At the r2SCAN level, MgCd$_3$Hg$_2$Te$_6$ (P3m1, No. 156) shows a calculated direct band gap of 0.479 eV.
According to optB88-vdW, Al$_2$LaInSi (I4mm, No. 107) has an electronic DOS in a window of about ±0.2 eV centered on the Fermi energy of 0.455 states/eV per atom.